r2SCAN on HSE06 geometries predicts that Ni on Ge's site in rutile GeO2 (P42/mnm) (charge -2, spin 1, about D2h symmetry, nucleus: Ge with 6 O at 1.80 to 1.93 Å, 3.43 Å from the atom with the most spin, mean of 4 alike) has a ⁷³Ge NQCC (eQV_zz/h) of 32.0 MHz and a Voronoi spin population of the atom of 0.002 electrons.